Calculated properties

compound & space group & case & theory & remark & result \\
\hline
EtCp–SiI$_3$ bond breaking, cyclo[C(CH$_2$CH$_3$)(SiI$_3$)CHCHCHCH]* → (EtCp)* + SiI$_3$*, on Ni/Si-terminated NiSi (010) (lattice parameters b < a < c) & - & - & rev-vdW-DF2 & the surface itself rearranges & length of the breaking C-Si bond in the transition state 2.52 Å; modulus of the imaginary harmonic frequency of the transition structure on a rigid slab 114 cm^-1; Bader charge on the adsorbate in the transition state (net) -1.15 e; E$_{ZPE}$(TS) − E$_{ZPE}$(IS) -0.05 eV \\
MoP & P$\bar{6}$m2 & vacancy-assisted Ga migration, occupying the Mo lattice site, associated with a missing Mo atom & r2SCAN & a structure wasn't relaxed in its final electronic state & Bader charge on Ga in the most stable configuration 0.77 e; local magnetic moment on Ga in the most stable configuration 0 Bohr magnetons; ground-state relaxation volume 5.6 Å3; shortest Ga–P interatomic distance in the most stable configuration 2.24 Å; shortest Ga–Mo interatomic distance in the most stable configuration 2.49 Å \\
gaseous CuCp(C2Me2) & - & name: (2-butyne)(cyclopentadienyl)copper & G0W0@ωB97X-D3(BJ)//ωB97X-D3(BJ) & not checked against measurements & binding energy of occupied level 7 counted down from the HOMO, degenerate levels counted once 10.9 eV; binding energy of occupied level 8 counted down from the HOMO, degenerate levels counted once 11.2 eV; binding energy of occupied level 9 counted down from the HOMO, degenerate levels counted once 12.3 eV; binding energy of occupied level 10 counted down from the HOMO, degenerate levels counted once 12.8 eV; binding energy of occupied level 11 counted down from the HOMO, degenerate levels counted once 13.1 eV; binding energy of occupied level 12 counted down from the HOMO, degenerate levels counted once 15.0 eV \\
amorphous In-Zn oxide (In:Zn = 1:3) & - & O atom (bonded to 3 In and 1 Zn; 2.88 Å from the defect) at an O vacancy holding one H (charge -1; as H on metal; the missing O was bonded to 2 In and 2 Zn; nearest metals Zn at 1.9 Å, In at 1.9 Å, Zn at 2.1 Å, In at 2.4 Å and Zn at 2.7 Å) & r2SCAN & not checked against measurements; a learned potential made the glass; it may ionize in a larger cell; metals trap two of the electrons, and in HSE06 such forms are almost never as stable as charge +1; without the cell's charged background, about 0.2 eV higher per unit of positive charge; with the core hole its sign may differ & initial-state ΔBE(O 1s) vs. the O mean in the defect-free film 0.05 eV; defect-induced initial-state shift in the O 1s binding energy of the same atom 0.03 eV \\
the transition state of the gas-phase protolysis TaHF4 + H2 → TaH2F3 + HF & - & singlet path & ωB97X-D3(BJ) & - & bond-forming H···F distance 1.05 Å; MBO of the forming H–F bond 0.60 \\
wurtzite Zn0.67Mg0.33O with Sr on 16.7% of the cation sites & - & stress-free, one quasi-random Zn24Mg16Sr8O48 cell, single domain & PBEsol & the same calculation in r2SCAN+rVV10 missed its lab check & piezoelectric charge constant d33 21.0 pm/V; piezoelectric charge constant d31 -9.7 pm/V; piezoelectric charge constant d15 -15.6 pm/V; d33,f piezo coefficient of a clamped thin film (c-axis direction) 9.62 pm/V \\
[Ga(C$_{10}$H$_{12}$N$_2$O$_8$)(OH)]²⁻ in aqueous solution & - & distorted octahedral, singlet, ligand bound by 2 amine N and 3 carboxyl O; ligand, in any protonation state: ethylenediaminetetraacetate & ωB97M-V/SMD//B3LYP-D4 with no outer waters & - & IAO-derived charge on the gallium atom 1.19 e; intrinsic atomic orbital charge on the ethylenediaminetetraacetate ligand -2.62 e; partial charge on the hydroxide ligand from intrinsic atomic orbital analysis -0.57 e; IAO partial charge of the most positively charged hydrogen atom 0.378 e \\
wurtzite CdS (P6₃mc) in which 2.78% of the S sites hold Cl, a dopant density of 5.5×10²⁰ cm⁻³ & - & ordered doping with neutral centers, lattice parameters constrained to undoped r2SCAN+rVV10 values, excluding spin-orbit coupling & TASK on r2SCAN geometries & the same calculation in HSE06 missed its lab check & calculated doped-minus-undoped band gap difference using the host-like band edges -0.061 eV \\